First-principles data

* Y3LuGaB3 (Cm): SG4 D(E) averaged from about 0.4 eV below to about 0.4 eV above E_F 0.685 states/eV per atom